RPBE on r²SCAN+rVV10 geometries run on (0001)-oriented wurtzite Al0.67Sc0.33N between shorted (110)-oriented molybdenum electrodes, 8 cation planes thick, ordered alloy with zigzag chains of the rarer cation, bcc Mo strained to fit the film, single domain, with Mg in place of all the outermost cations at its top interface, polarized away from the top interface (remark: not checked against measurements) finished: top-contact Schottky barrier for electrons minus that of the stoichiometric contact = 0.52 eV
r2SCAN run on zinc-blende GaP (F-43m), interstitial P, net spin 0 μB at charge +1 and 1 μB at charge 0, in a metastable form at charge 0 (remark: this method missed its lab check) finished: trap level E_t − E_v (+1/0) = 1.34 eV, trap depth E_c − E_t (+1/0) = 0.51 eV
HSE06 ΔSCF on r²SCAN geometries run on amorphous Ga-Zn-O with Ga:Zn = 2:1, Ga atom (neighbours O at 1.90, 1.92, 1.93, 1.97 and 2.00 Å; nearest metal Zn at 2.96 Å; 3.78 Å from the defect) at an O vacancy (charge +2; the missing O was bonded to 2 Ga and 1 Zn; nearest metals Zn at 1.7 Å, Ga at 2.2 Å, Ga at 2.6 Å, Ga at 3.1 Å and Zn at 3.1 Å) (remark: not checked against measurements; a learned potential made the glass; includes a lasting rearrangement of the glass; without the cell's charged background, about 0.2 eV higher per unit of positive charge) finished: XPS chemical shift ΔE_b of the Ga 2p level relative to its mean in the defect-free film = -0.18 eV
r²SCAN+rVV10//rev-vdW-DF2 run on HCHO* on Mo(110) with C5H5 preadsorbed at 2.3 nm⁻², periodic surface cell of 1.75 square nanometres (remark: the same calculation in rev-vdW-DF2 missed its lab check on clean surfaces) finished: adsorption energy, with more negative values meaning stronger binding = -2.66 eV
HSE06 run on MgO (Fm-3m), K on Mg's site (remark: a charge may not be stable; the host's gap may be too narrow; not checked against measurements) finished: trap level E_t − E_v (+1/0) = 0.06 eV, trap depth E_c − E_t (+1/0) = 6.47 eV
LDA run on perovskite SrZrO3 doped with Bi and K on the Sr site (1 and 1 per 8 formula units, respectively), Pm-symmetry configuration, lowest in energy of those found, stress σ = 0, pseudocubic directions with c ≥ b ≥ a (remark: the same calculation in PBEsol on the r2SCAN+rVV10 structure missed its lab check; functionals give different space groups) finished: high-frequency dielectric constant along a = 4.87, high-frequency relative permittivity ε_∞ in the b direction = 4.88, high-frequency dielectric constant along c = 4.88
r²SCAN+rVV10 run on polar orthorhombic (Pca21) HfO2 with Gd on 12.5% of the cation sites and F on 6.25% of the anion sites, stress-free, one quasi-random Hf28Gd4O60F4 cell, uniform polarization reversal with oxygen crossing the cation planes, through Pbcm finished: mean anion travel with respect to the cation sublattice = 0.714 angstrom, Z* of an anion averaged over its travel = -1.89 e
rev-vdW-DF2//r²SCAN+rVV10 run on HNMe2 adsorbed on GaN(10-10), with one F on each top Ga and one H on each top N, associative (non-dissociative) adsorption at 1.01 nm⁻² (remark: not checked against measurements) finished: E_ad (negative values indicate attraction to the surface) = -0.88 eV
RPBE run on diffusion of the pair of substitutional Sb and a vacancy on Si sites along the Σ5 (310)[001] symmetric tilt grain boundary in fluorite NiSi2 (remark: not checked against measurements) finished: segregation energy referenced to the identical defect in bulk NiSi2 (negative values favor segregation) = -0.72 eV
PBEsol run on isolated W adatom on 2 ML of pseudomorphic Cu on Ru(0001) (remark: the same calculation in r2SCAN+rVV10 missed its lab check on metal adatoms; the adatom is metastable, as it's lower once it enters or rearranges the surface; it's partly embedded in the top layer; functionals disagree on its spin; the added element's arrangement is assumed) finished: energy change on adsorbing an isolated atom on the surface (negative if bound) = -4.284 eV
HSE06 on r²SCAN geometries run on a-InGaZnO (In:Ga:Zn = 1:2:1), Zn atom (bonded to 4 O at 1.84 to 2.14 Å), quenched structure 6, no defects (remark: such values missed their lab check; a learned potential made the glass) finished: zinc-67 quadrupolar coupling C_Q = -34.3 MHz
BEEF-vdW on rev-vdW-DF2 geometries run on uncoated AlN(10-10) substrate, ordered monolayer of the sulfonic acid C8H18O3S (R-SO3H → RSO3* + H*, R = octyl, H* on a surface anion), packing density 2.59 molecules/nm², 2 per supercell (remark: this kind of calculation missed its lab check; such changes were mostly too negative) finished: work function change upon coating (vacuum level shift, no band bending) = -0.25 eV
HSE06 run on baddeleyite-type HfO2, H–In defect pair (H_{i}–In_{Hf}), charge -1, spin 1/2, about C1 symmetry, nucleus: O with 4 Hf at 2.12 to 2.28 Å, 2.14 Å from the atom with the most spin (remark: this charge is never the stable one) finished: smallest-magnitude principal value of the ¹⁷O hyperfine tensor = 3.28 MHz, ¹⁷O A-tensor eigenvalue of intermediate magnitude = 4.87 MHz, ¹⁷O HFC principal value A_ii (greatest in magnitude) = -16.8 MHz, core-polarization contribution to the ¹⁷O isotropic hyperfine coupling constant = 3.91 MHz
r2SCAN run on diamond cubic Si, Li–Au defect pair (Li_{i}–Au_{Si}), defect charge 0, point group C3v (remark: the ground state's spin is unsure) finished: mean Li–Si distance over 3 neighbors of the defect Li atom in a 64-site cell with one k-point = 2.458 angstrom, net integrated spin magnetization = 2 μB
LDA on r²SCAN+rVV10 geometries run on a free-standing (001) film of 6 cation layers cut from monoclinic (P21/c) Hf0.5Zr0.5O2, Hf and Zr in alternate planes, 2×1 cell, bare, doped with 1 Si for Hf per 53 Å² cell, dopants in the second cation layer at the face with the lower vacuum level before doping (remark: not checked against measurements) finished: solution energy with α-cristobalite consumed and monoclinic HfO2 released = 1.294 eV per Si, doping-induced change in the vacuum-level step (face with the higher undoped vacuum level minus face with the lower) = -0.07 eV
RPBE on r²SCAN geometries run on InP (F-43m, no. 216), P knock-on, PKA bonded to 4 In, 144-atom supercell, T = 0 K, recoil about 3° off [100] and 52° from the direction to a bonded neighbor, impact parameter 1.9 Å with the In atom 4.5 Å ahead, single trajectory at a PKA energy of 10.9 eV (remark: not checked against measurements) finished: stored energy of the relaxed damage = 5.14 eV
DD-r²SCAN run on rutile SnO2 (P42/mnm), Pd on Sn's site, net spin 0 μB at charge 0 and 1 μB at charge -1 finished: configuration coordinate displacement ΔQ for the 0/-1 transition = 1.66 amu^½ Å, peak atomic displacement for the 0/-1 charge-state pair = 0.19 angstrom
ωB97M-V//ωB97X-D3(BJ) run on gas-phase dissociation PdH(hfac)⁺ (rearranged) → Pd(hfac) + H⁺, hfac: hexafluoroacetylacetonato (remark: not checked against measurements) finished: ΔE of dissociation at 0 K = 8.14 eV
ωB97M-V/SMD//B3LYP-D4 run on fourth transition state in the aqueous cleavage of the Si-O bond of Si(CF3)(OH)2-OSiH3 (a cluster model of a low-k film or a silane's monolayer) by water, 3 further explicit waters, in pure water, associative path; at this point: Si-O breaks finished: Wiberg bond index (WBI) for the Si-O bond to the departing group = 0.19, intrinsic atomic orbital partial charge on the central silicon atom = 1.75 e, partial charge on the leaving oxygen from intrinsic atomic orbital analysis = -0.87 e
PBEsol on r²SCAN geometries run on interstitial P in amorphous ZrB2, seeded in the largest open-volume sites and relaxed, site-averaged (remark: the same calculation in r2SCAN missed its lab check; a learned potential made the glass; other atoms move most in some hops; single hops understate the barrier to diffusion) finished: lowest barrier for a single hop = 1.35 eV, solution energy at the saddle point of the lowest-barrier hop, relative to bulk P = 1.05 eV
PW6B95-D3(BJ)//ωB97X-D3(BJ) run on gas-phase reaction of the precursor Pt(CH3)2(cod) with the co-reactant PH3, giving PtH(CH3)2(PH2)(cod) by oxidative addition, cod: 1,5-cyclooctadiene (remark: the same calculation in ωB97M-V missed its lab check on transition metals' reaction enthalpies; a species has a lower, rearranged form; the path may end in a higher isomer of the product) finished: ΔH_rxn at 298 K = 47.8 kJ mol⁻¹
PBEsol on rescaled r²SCAN geometries run on Ti2N (P4_2/mnm, no. 136), Br at a vacancy trap on the Ti sublattice, Br coordinated by 4 N and 5 Ti, vacancy formation energy included, Br from HBr releasing H2, removed Ti referenced to elemental Ti (remark: not checked against measurements) finished: solution energy without ZPE correction = 4.60 eV, dissolution energy with r2SCAN zero-point correction = 4.60 eV
PBEsol run on a single Fe adatom on Re(0001) (remark: the same calculation in r2SCAN+rVV10 missed its lab check on barriers) finished: hopping barrier along the easiest diffusion direction = 0.259 eV
ωB97X-D3(BJ) run on transition state (TS) of the gas-phase silylation Ti(N(CH3)2)4 + SiH2Cl2 → Ti(N(CH3)2)3(SiHCl2) + HN(CH3)2, singlet channel, step 1 out of 2 finished: Ti–N distance (bond broken in the reaction) = 2.04 angstrom, MBO of the Ti–N bond that breaks in the reaction = 0.61, H–Si distance (bond broken in the reaction) = 1.85 angstrom, MBO of the H–Si bond that breaks in the reaction = 0.78, Ti-Si bond distance (bond that forms during the reaction) = 4.22 angstrom, MBO of the Ti–Si bond that forms in the reaction = 0.02
HSE06 run on W on Hf's site near the interface of monoclinic HfO2(001) on amorphous SiO2, m-HfO2, 1.1 Å from interface 2, 7×O coordination (remark: one site in one model; shallow levels aren't counted; includes a wider rearrangement of the stack) finished: lowest-energy charge state with the Fermi level at the valence-band maximum of monoclinic HfO2 = 2 e, stable q for E_F = CBM of monoclinic HfO2 = -2 e
r2SCAN run on amorphous In-Zn oxide (In:Zn = 1:3), O atom (of those within 4 Å) whose 1s level changes most at interstitial H (charge -1) (remark: such values missed their lab check; a learned potential made the glass; some sites may ionize in a larger cell; some sites aren't minima in HSE06; some sites include a lasting rearrangement of the glass; most sites probably have a lower form) finished: 28-site mean of the magnitude of C_Q = eQV_zz/h for O-17 = 2.67 MHz, minimum magnitude of the ¹⁷O quadrupolar coupling constant C_Q over 28 sites = 0.63 MHz, greatest magnitude of C_Q = e²qQ/h for ¹⁷O among 28 sites = 4.95 MHz, SD (1σ) of abs(C_Q) for ¹⁷O over 28 sites = 1.16 MHz, average magnitude of C_Q = e²qQ/h for ¹⁷O over the 7 sites with a bonding environment of 2 In and 2 Zn = 1.93 MHz, average magnitude of C_Q = e²qQ/h for ¹⁷O over the 13 sites with a bonding environment of 1 In and 3 Zn = 2.73 MHz
r²SCAN on r²SCAN+rVV10 geometries run on amorphous Al2O3 with 7.2 F per nm², surface F atom (bonded to 2 Al; 0.1 Å above the adsorbate-free surface's top heavy atom) beside reacted CF2 (split into CF (on Al and O) and F (on Al)), coverage 0.90 per nm² (remark: one small patch, and a learned potential made the glass; the surface is metastable, as it has a lower form; other products may be lower) finished: Q_Bader of F (ground state) = -0.87 e, final-state Bader charge of F, including the core-hole charge = -0.03 e
ωB97M-V/SMD//B3LYP-D4 run on HF2⁻ attack on a Ti(OH)3-OTi(OH)3 cluster representing TiO2 with Ti–O bond rupture in aqueous medium, 2 additional explicit H₂O, etchant at 1 mol L⁻¹, path starting with binding of the new group at the metal center (remark: this method missed its lab check; includes the metal's uptake of water; the metal may hold too few waters; forms with a further bridge, which can be much lower, were left out) finished: Gibbs free energy of the reactant complex relative to the separated reactants at 25 °C = 0.4 kJ mol⁻¹, G_rel of the Ti–F bond-forming, H-transfer transition state TS1 (25 °C, zero at separated reactants) = 9.5 kJ mol⁻¹, relative Gibbs energy of intermediate 1 (bond intact, new group other than H2O on the metal center, 25 °C, separated reactants = 0) = -29.4 kJ mol⁻¹, Gibbs free energy change ΔG on going from the separated reactants to the second TS (Ti–F bond formation) at 25 °C = -11.7 kJ mol⁻¹, G_rel of intermediate 2 after coordination of a new non-water ligand to the metal and before bond cleavage (25 °C, reference: separated reactants) = -49.9 kJ mol⁻¹, free energy at 25 °C of the third activated complex (cleavage of the Ti-O bond) with the separated reactants taken as zero = -10.1 kJ mol⁻¹
r²SCAN+rVV10 run on α-cristobalite SiO2(101) with 4.9 single silanols per nm², band of the symmetric C-H stretch of CH3 bonded to C (3 modes per cell) at the reacting site after the step O-HfCl3* + tBuOH → O-HfCl2(OtBu)* + HCl (earlier: HfCl4 binds at O-H and loses Cl as HCl), 1.6 nm² cell (remark: such values missed their lab check in r2SCAN+rVV10; the product may have lower forms) finished: ν̃_harm of the band's lowest-wavenumber component = 2996 cm^-1, position of the band's highest-lying mode in the harmonic approximation = 3024 cm^-1
PBEsol (partly with r²SCAN force constants) + T-matrix and Boltzmann transport run on zincblende BP (F-43m, no. 216), La at the B position, +1 charge state, 1 unpaired spin, La displaced from the lattice site on relaxation, without phonon-carrier scattering (remark: the same calculation in r2SCAN missed its lab check on dopants that give free carriers; leaves out scattering by the defect's spin or reorientation; rough, as its electronic state depends on the k-points; sensitive to a small gap between the defect's levels) finished: phonon thermal conductivity at room temperature and a defect density of 1 × 10¹⁷ cm⁻³ = 488 W/mK, lattice thermal conductivity at room temperature for a defect concentration of 1 × 10¹⁸ cm⁻³ = 441 W/mK, κ_ph (T = 300 K, n_def = 1 × 10¹⁹ cm⁻³) = 279 W/mK, lattice thermal conductivity at room temperature for a defect concentration of 1 × 10²⁰ cm⁻³ = 90.4 W/mK
RPBE//rev-vdW-DF2 run on dissociation of adsorbed PF3 into PF2* and F* on Al-terminated NiAl(100) (remark: not checked against measurements; an adsorbate has partly split) finished: Δ_rE for separately adsorbed species = -1.75 eV
TASK on r²SCAN geometries run on MgZnO2:Ge (space group Pmc2₁) with Ge substituting 12.5% of Mg, [Ge_Mg] = 2.6×10²¹ cm⁻³, ordered alloy phase, periodic dopants in the neutral charge state, undoped r2SCAN lattice vectors, spin-orbit effects omitted (remark: not checked against measurements; the host is distorted throughout the cell; the conduction band edge is ill-defined) finished: shift with doping of the lowest-lying state of the split conduction band minimum (CBM) = -2.613 eV, unfolded spectral weight of the lowest component of the split conduction band minimum = 25 %, energy shift on doping of the second-lowest component of the split conduction band minimum = 0.682 eV, spectral weight (split conduction band edge, 2nd-lowest level) = 67 %